{"compound": "BiSbSeTe2", "space_group": "R3m, no. 160", "system": "sheet, thickness 1 layer", "method": "DFT-LDA", "remark": "doubtful", "electron affinity [eV]": 4.67}
{"compound": "ordered CuIn0.5Al0.5O2", "space_group": "C2/m, no. 12", "method": "SevenNet-l3i5+D3(BJ) (machine-learned potential)", "lowest optical phonon at the zone centre (negative if imaginary) [cm⁻¹]": 103.5}
{"compound": "galena (lead sulfide)", "space_group": "Fm-3m, no. 225", "system": "(110)-oriented surface, 10.6 Å slab", "measured": "bulk PbS (Fm-3m): band gap 0.4 eV (298 K)", "method": "hybrid DFT (HSE06)", "computed band gap [eV]": 0.49}
{"compound": "rutile hafnium oxide(001) surface", "system": "4.8 Å slab", "measured": "HfO2 (phase not stated): electron affinity 2.7 eV", "method": "hybrid DFT (HSE06)", "electron affinity [eV]": 1.88}
{"compound": "GeTe (germanium telluride)", "system": "(10-10) film, t ≈ 7 Å, outermost Te atoms replaced with S", "method": "DFT (PBEsol)", "mean distance to the nearest neighbour [Å]": 2.671, "height between the outermost atoms [Å]": 4.963, "distance from a replaced site to the nearest atom of the rest of the film [Å]": 2.636}
{"compound": "9R-ZnS", "space_group": "R3m", "system": "neutral Zn vacancy (site 1 of 3), 24-atom cell", "measured": "undoped ZnS (β, F-43m): band gap 3.54 eV (300 K)", "method": "DFT-LDA", "remark": "doubtful: the moment doesn't fit the electron count, so bands are partly filled on this k-mesh", "computed widest gap near the Fermi level [eV]": 2.137, "computed gap between filled and empty levels [eV]": 0.000}
{"compound": "ZrSeTe", "space_group": "P3m1, no. 156", "system": "neutral Te vacancy, supercell of 27 atoms", "method": "optB88-vdW", "density of states within about 0.4 eV of the Fermi level [states/eV per atom]": 0.379}
{"compound": "low cristobalite (silica)", "measured": "SiO2 (phase not stated): band gap 8.95 eV", "method": "HSEsol", "computed widest gap near the Fermi level [eV]": 7.283, "computed gap between filled and empty levels [eV]": 7.283}
{"compound": "B6P5N", "space_group": "Cm, no. 8", "method": "MACE-MPA-0 (machine-learned potential)", "energy of formation [eV/atom]": -0.34}
{"compound": "Ba2PtH6(110) surface", "space_group": "Cmce, no. 64", "system": "10.9 Å slab", "method": "AM05", "electron affinity [eV]": 1.37}
{"compound": "ordered GaTe0.5Se0.25S0.25", "space_group": "P3m1, no. 156", "system": "Ge incorporated on the Ga sublattice (site 1 of 4), substitution level 1/16", "method": "PBE+D3(BJ)", "remark": "doubtful: the moment doesn't fit the electron count, so bands are partly filled on this k-mesh", "net spin moment of the cell [μB]": 0.556, "largest spin moment on one atom [μB]": 0.074}
{"compound": "Ti4CN3", "space_group": "R-3m, no. 166", "system": "O incorporated on the N sublattice (site 2 of 2), with 8.33% oxygen", "method": "DFT (PBE)", "lattice constant a [Å]": 3.023, "lattice constant c [Å]": 29.61, "mean distance from the doped site to its 6 nearest neighbours [Å]": 2.206, "change in volume per atom [%]": 0.283}